Simulation summary

| Formula | Case | Method | Remark | Result |
|---|---|---|---|---|
| CH₂C(O)CHC(CH)O* + O* -> CH₂C(O)CHC(C)O* + OH* on Ru (0001) | - | harmonic transition-state theory on rev-vdW-DF2 | this method missed its lab check on barriers | log₁₀(k_1/s⁻¹), forward step, per site with θ = 1 for each adsorbed reactant, T = 200 °C -1.6; log₁₀(k_1/s⁻¹), forward step, per site with θ = 1 for each adsorbed reactant, T = 300 °C 1.0; log₁₀(k_1/s⁻¹), forward step, per site with θ = 1 for each adsorbed reactant, T = 400 °C 2.8; log10 of the backward rate constant in site⁻¹ s⁻¹ at 300 °C and unit coverages 5.2 |
| the reaction Mo(NH)Br* → Mo(NH)* + Br* on Mo/N-terminated β-Mo2N(001) | - | harmonic transition-state theory on optB88-vdW//rev-vdW-DF2 | the same calculation in rev-vdW-DF2 missed its lab check on barriers; the saddle has no imaginary mode on a rigid slab; the program warned about an electronic state | log10 of the forward rate constant in s⁻¹ at 200 °C 5.2; log10 of the forward rate constant in s⁻¹ at 300 °C 6.6; log10 of the forward rate constant in s⁻¹ at 400 °C 7.5 |
| reaction Rh(acac)* → Rh* + acac* on Rh(211) | acac: acetylacetonate | harmonic transition-state theory on rev-vdW-DF2 | this method missed its lab check on barriers | log10 of the forward rate constant in s⁻¹ at 200 °C 7.6; log10 of the forward rate constant in s⁻¹ at 300 °C 8.5; log10 of the forward rate constant in s⁻¹ at 400 °C 9.2; log10 of the backward rate constant in site⁻¹ s⁻¹ at 300 °C and unit coverages 8.3 |
| dissociation step Al(N(CH₃)₂)Br_ads → Al(N(CH₃)₂)_ads + Br_ads at the Al/Sc-terminated (111) face of Al₃Sc | - | harmonic transition-state theory on optB88-vdW//rev-vdW-DF2 | the same calculation in rev-vdW-DF2 missed its lab check on barriers | log10 of the forward rate constant in s⁻¹ at 200 °C 9.6; log10 of the forward rate constant in s⁻¹ at 300 °C 10.3; log10 of the forward rate constant in s⁻¹ at 400 °C 10.9; log10 of the backward rate constant in site⁻¹ s⁻¹ at 300 °C and unit coverages 11.1 |